DFT results

| Compound | Symmetry | Case | Theory | Remark | Result | expt. |
|---|---|---|---|---|---|---|
| YbPdAuIn | F-43m | - | DFT (PBEsol) | - | formation energy per atom -0.7 eV per atom | - |
| cupric nitrate | P2_1/c, no. 14 | - | r2SCAN+U+rVV10 | - | formation energy per atom -0.4 eV per atom | Cu(NO3)2 (phase not stated): formation enthalpy -303 kJ/mol (298 K) |
| Cs2GeCl4 | C2/m | (11-1) surface | r2SCAN+rVV10 | - | E_surf 0.2 J/m^2 | - |
| half-Heusler ZrRuTe | - | - | r2SCAN, of the electrons alone, at long wavelengths | - | RI 3.963; birefringence Δn 0.000 | - |
| Mn(SO4)(SeO3) | P-3, no. 147 | - | hybrid DFT (HSE06) | - | calculated direct band gap 2.62 eV; calculated SOC-corrected band gap 2.57 eV | - |
| In2Ti4O9 | P-1, no. 2 | - | r2SCAN+rVV10 | - | crystallographic density Dx 4.59 g/cm³; E_compound − E_competing phases 83 meV/atom; E_coh 6.21 eV per atom | - |
| Be2SiC2 | P-4m2, no. 115 | H at an interstitial site (H_i) | DFT (r2SCAN) | - | H binding energy (one added atom) -1.86 eV; volume change on inserting one H atom 2.5 Å³; difference in total cell magnetic moment (with minus without one interstitial H atom) 0.00 μB | - |
| CuAu | Cmmm, no. 65 | - | DFT (r2SCAN) | - | magnetization M 0.0 μB/atom | - |
| radium nitrate | Pa-3, no. 205 | - | r2SCAN+rVV10 | - | shear elastic modulus 8 GPa; modulus of elasticity 22 GPa | - |
| Mn2As | P4/nmm | - | DFT (r2SCAN) | the magnetic order is undecided | magnetization M 0.0 μB/atom | - |
| K4NaIn2SbTe4S4 | P-42m, no. 111 | - | r2SCAN+rVV10 | - | cell volume per atom 31 A^3/atom | - |
| Ce2CuGa3 | P6/mmm, no. 191 | - | DFT (r2SCAN) | - | largest atomic magnetic moment 0.95 μB; saturation magnetization 0.00 T; absolute spin polarisation at the Fermi level 14 %; energy advantage of parallel spin alignment over the best alternative arrangement -32 meV per magnetic atom | - |
| rutile SnO2 | P42/mnm | (210) surface | r2SCAN+rVV10 | - | E_surf 1.8 J/m^2 | - |
| ScTi5N4(310) | C2/m, no. 12 | - | DFT (r2SCAN) | - | E_surf 1.7 J/m^2 | - |
| Al3RuO6 | R3, no. 146 | - | DFT (r2SCAN) | the magnetic order is undecided | magnetization M 0.1 μB/atom | - |
| Bi2S3 | R-3m | - | HSE06 with spin-orbit coupling | - | minimum direct gap minus fundamental gap from HSE06 with spin-orbit coupling 0.00 eV; spin–orbit lowering of the HSE06 gap Eg 0.67 eV | - |
| Sc4TcPt11 | I4/mmm | - | DFT (r2SCAN) | - | formation energy per atom -1.0 eV per atom | - |
| ScTiN | Cmmm | (021) surface | DFT (r2SCAN) | - | E_surf 1.8 J/m^2 | - |
| NiCu16ZnGe6(001) | Pm, no. 6 | - | DFT (r2SCAN) | on the NiCuZnGe3 side of (001), next to Ni | dissociation barrier of adsorbed H2 (r2SCAN) 0.27 eV; transition-state (TS) energy for H2 splitting at the r2SCAN level -0.05 eV | - |
| SrMg4Te5 | P2_13, no. 198 | - | r2SCAN+rVV10 | - | cell volume per atom 34 A^3/atom | - |
| La3Ta3N8 | Pc, no. 7 | - | DFT (r2SCAN) | - | E_compound − E_competing phases -54 meV/atom | - |
| BaMg3GeN4 | I4/m, no. 87 | - | DFT (r2SCAN) | - | cell volume per atom 14 A^3/atom | - |
| CoSiN2 | Pna2_1, no. 33 | - | r2SCAN+rVV10 | - | crystallographic density Dx 4.73 g/cm³; E_compound − E_competing phases 35 meV/atom; E_coh 5.61 eV per atom | - |
| ReZn5Al | Immm, no. 71 | - | DFT (r2SCAN) | - | incompressibility 131 GPa | - |